Computed values

When BaTi5GaN2 (space group No. 63) is calculated with r2SCAN, the magnetization M is 0.0 μB/atom. We ran r2SCAN+U on Ca3FeRhO6 (space group R-3c) and found that its density is 4.79 g cm⁻³ and its signed distance to the hull of all other phases (positive above) is 10 meV/atom. We ran r2SCAN+DMFT at 600 K with a fixed double counting on Mn2Ir2Al (space group No. 139) (double counting: fixed, kelvin: 600) and found that its smaller of the magnetic-ion shares of the valence and conduction band edge states in DMFT, taken as 0 when no gap exists or a wide band sets it is 0.00 %. We ran r2SCAN on Mg3B2N4 (space group No. 14) and found that its magnetization M is 0.0 μB/atom. When PdTiS2 (space group No. 12) is calculated with r2SCAN+rVV10, the E_f is -1.1 eV/atom. We ran r2SCAN on ordered Sn0.25Ge0.25Si0.5 (space group No. 147) and found that its cell volume per atom is 24 Å³ per atom. We ran r2SCAN on RbBeSb (space group I4/mmm) and found that its magnetization M is 0.0 μB/atom. We ran r2SCAN+rVV10 on Pd2Ir2S5 (space group No. 60) and found that its E_f is -0.3 eV/atom. When K5Ti6Te12 (space group No. 1) is calculated with r2SCAN+rVV10, the computed direct gap Eg^dir is 0.23 eV and the computed band gap including spin-orbit coupling is 0.11 eV. We ran r2SCAN on K3(ClO4)2Cl (space group No. 156) (no spin) and found that its cell volume per atom is 18 Å³ per atom. We ran r2SCAN on KNiO2 (space group No. 122) and found that its computed direct gap Eg^dir is 1.26 eV. We ran r2SCAN on TiFe2GaC2 (space group No. 194) and found that its cell volume per atom is 11 Å³ per atom. When In3C (space group No. 11) is calculated with r2SCAN, the E_f is 0.0 eV/atom. When Pt2TiGe (space group No. 25) is calculated with r2SCAN, the cell volume per atom is 17 Å³ per atom. When Ga3SbAs2 (space group No. 36) is calculated with r2SCAN+rVV10, the density is 5.47 g cm⁻³, the signed distance to the hull of all other phases (positive above) is 25 meV/atom and the crystal binding energy relative to isolated atoms is 3.34 eV/atom. We ran r2SCAN+U on Ti6VTc3O20 (space group No. 109) and found that its computed direct gap Eg^dir is 0.80 eV. We ran HSE06 on Cd2BiBr (space group No. 33) and found that its computed band gap is 0.6 eV. We ran r2SCAN+U on MnFeF5 (space group Pmma) and found that its E_f is -2.7 eV/atom. We ran r2SCAN+rVV10 on In2BiSe (space group No. 166) (no spin) and found that its computed band gap is 0.0 eV. When PtAu2ZrO5 (space group No. 31) is calculated with r2SCAN+rVV10, the magnetization M is 0.0 μB/atom. When SrGe2VO6 (space group C2/c) is calculated with r2SCAN+U, the shear modulus is 52 GPa and the modulus of elasticity in tension is 135 GPa. When Mn2WO7 (space group No. 14) is calculated with r2SCAN+U+rVV10, the density is 6.75 g cm⁻³ and the signed distance to the hull of all other phases (positive above) is 85 meV/atom. When the (110) surface plane of lithium gallate (space group No. 122) is calculated with r2SCAN+rVV10, the valence band maximum below the vacuum level is 6.5 eV. When Li16Cu8V7O28(PO4) (space group No. 1) is calculated with r2SCAN+U, the density is 3.67 g cm⁻³ and the signed distance to the hull of all other phases (positive above) is 32 meV/atom. When AlGeBi (space group No. 166) is calculated with r2SCAN+rVV10, the magnetization M is 0.0 μB/atom. When Ta6PdC5 (space group No. 194) is calculated with r2SCAN, the shear modulus is 147.9 GPa and the modulus of elasticity in tension is 380 GPa. When Co3Be (space group No. 123) is calculated with r2SCAN, the magnetization M is 1.2 μB/atom. We ran r2SCAN on HfAuGa (space group Pnma) and found that its shear modulus is 73 GPa and its modulus of elasticity in tension is 189 GPa. When FeNb6O4 (space group No. 123) (double counting: following, bands: r2scan, kelvin: 600) is calculated with r2SCAN+DMFT at 600 K, the smaller of the magnetic-ion shares of the valence and conduction band edge states in DMFT, taken as 0 when no gap exists or a wide band sets it is 0.00 %. When Ti4Mn2C5As (space group No. 194) is calculated with PBEsol, the magnetization M is 0.0 μB/atom. We ran the learned potential PET-MAD, at its own relaxed structure and not DFT's on Pd3C2 (space group No. 167) and found that its volume after relaxation with a machine learning potential is 13.47 Å³ per atom, its MLFF-predicted E_form after MLFF relaxation is 0.691 eV/atom and its energy relative to competing phases from a machine-learning potential at its own optimized geometries is 691 meV/atom. We ran r2SCAN+rVV10 on Sn3O5 (space group No. 14) and found that its cell volume per atom is 14 Å³ per atom.